Calculated properties

The (001) surface plane of CsK₂LiGe₃Si [Pnma, No. 62] was studied in r2SCAN, where its VBM depth below vacuum equals 2.3 eV.